{"compound": "tetragonal Cu4NiRh", "space_group": "P4/mmm", "method": "DFT (LDA)", "remark": "doubtful: it includes the strain energy of another functional's geometry", "enthalpy of formation [eV/atom]": 0.07}
{"compound": "SnGe4Si7", "space_group": "Cm", "method": "DFT (r2SCAN)", "remark": "doubtful: it includes the strain energy of another functional's geometry", "enthalpy of formation [eV/atom]": 0.07}
{"compound": "SrMg5TeSe5", "space_group": "P1", "method": "PET-OMAD-S+D3(BJ) (machine-learned potential)", "enthalpy of formation [eV/atom]": -1.32}
{"compound": "CaPt6B2", "space_group": "P6/mmm", "method": "DFT (r2SCAN)", "enthalpy of formation [eV/atom]": -0.64}
{"compound": "tetragonal WNi2Fe", "space_group": "P4/mmm", "method": "r2SCAN+rVV10", "remark": "doubtful: it includes the strain energy of another functional's geometry", "enthalpy of formation [eV/atom]": 0.15}
{"compound": "hexagonal ZrSe2", "space_group": "P-6m2", "system": "free-standing 2D crystal, 1 monolayer", "method": "rev-vdW-DF2", "enthalpy of formation [eV/atom]": -1.14}
{"compound": "tetragonal In2CaS4", "space_group": "I422", "method": "hybrid DFT (HSE06)", "enthalpy of formation [eV/atom]": -1.04}
{"compound": "Cs3K2NaP3H3", "space_group": "R3", "method": "DFT (LDA)", "remark": "doubtful: it includes the strain energy of another functional's geometry", "enthalpy of formation [eV/atom]": -0.37}
{"compound": "tetragonal Ag2CaSr", "space_group": "P4/mmm", "method": "DFT-PBEsol", "enthalpy of formation [eV/atom]": -0.26}
{"compound": "PtCoNiCu3", "space_group": "Cm", "method": "MS0", "remark": "doubtful: it includes the strain energy of another functional's geometry", "enthalpy of formation [eV/atom]": -0.05}
{"compound": "Sn2GeSiO8", "space_group": "Imm2", "method": "DFT (r2SCAN)", "enthalpy of formation [eV/atom]": -2.01}
{"compound": "tetragonal Sn2Ca4N", "space_group": "I4_1/amd", "method": "PET-OMAD-S (machine-learned potential)", "enthalpy of formation [eV/atom]": -0.85}
{"compound": "tetragonal Mg2Ba3", "space_group": "P4/mmm", "method": "MACE-MPA-0 (machine-learned potential)", "enthalpy of formation [eV/atom]": -0.04}
{"compound": "orthorhombic ZrCa2O4", "space_group": "Pbam", "method": "WC", "remark": "doubtful: it includes the strain energy of another functional's geometry", "enthalpy of formation [eV/atom]": -3.44}
{"compound": "monoclinic Li4SeO5", "space_group": "C2/c", "method": "DFT-PBEsol", "enthalpy of formation [eV/atom]": -1.69}
{"compound": "Pd2Ge", "space_group": "I4/mmm", "method": "hybrid DFT (HSE06)", "remark": "doubtful: it includes the strain energy of another functional's geometry", "enthalpy of formation [eV/atom]": -0.60}
{"compound": "AlSn4", "space_group": "Ccce", "method": "DFT (r2SCAN)", "remark": "doubtful: it includes the strain energy of another functional's geometry", "enthalpy of formation [eV/atom]": 0.20}
{"compound": "monoclinic ScLa3As4Te4", "space_group": "Pm", "method": "DFT-PBEsol", "enthalpy of formation [eV/atom]": -1.23}
{"compound": "CdZn4Se4Te", "space_group": "I-4m2", "method": "PBEsol+D3(BJ)", "remark": "doubtful: it includes the strain energy of another functional's geometry", "enthalpy of formation [eV/atom]": -0.42}
{"compound": "monoclinic Y2Sr2O5", "space_group": "C2/m", "method": "DFT-PBEsol", "enthalpy of formation [eV/atom]": -3.26}
{"compound": "Nb4Ru8LiIn3", "space_group": "Pm-3m", "method": "DFT-PBEsol", "enthalpy of formation [eV/atom]": -0.19}
{"compound": "orthorhombic K2Cs2TeSe", "space_group": "Imma", "method": "SOGGA11", "remark": "doubtful: it relaxed to a cell whose proportions differ from the given one's by over 8%", "enthalpy of formation [eV/atom]": -0.86}
{"compound": "trigonal Sn4TeS7", "space_group": "P3m1", "method": "SCAN+rVV10", "enthalpy of formation [eV/atom]": -0.43}
{"compound": "tetragonal NiEuGe3", "space_group": "I4mm", "method": "SevenNet-l3i5 (machine-learned potential)", "enthalpy of formation [eV/atom]": -0.55}
{"compound": "tetragonal Ni5Fe4Mn", "space_group": "P4/m", "method": "DFT (r2SCAN)", "enthalpy of formation [eV/atom]": -0.11}
{"compound": "hexagonal Nb4HfC3", "space_group": "P6_3/mmc", "method": "DFT-PBEsol", "enthalpy of formation [eV/atom]": -0.53}
{"compound": "rhombohedral In3Ca4", "space_group": "R-3", "method": "r2SCAN+D3(BJ)", "remark": "doubtful: it includes the strain energy of another functional's geometry", "enthalpy of formation [eV/atom]": -0.53}
{"compound": "rhombohedral SiGeSb2Se6", "space_group": "R3", "method": "PET-OMat-S+D3(BJ) (machine-learned potential)", "enthalpy of formation [eV/atom]": -0.29}
{"compound": "monoclinic In4Ir6Sc3Zr", "space_group": "Pm", "method": "MACE-MPA-0 (machine-learned potential)", "enthalpy of formation [eV/atom]": -0.61}
{"compound": "Hf3VAl2C2", "space_group": "P3m1", "method": "DFT-PBEsol", "enthalpy of formation [eV/atom]": -0.63}
{"compound": "rhombohedral BiAu3Ca4", "space_group": "R-3m", "method": "DFT-PBEsol", "enthalpy of formation [eV/atom]": -0.78}
{"compound": "BaW2O6", "space_group": "C2/m", "method": "DFT-PBEsol", "enthalpy of formation [eV/atom]": -2.44}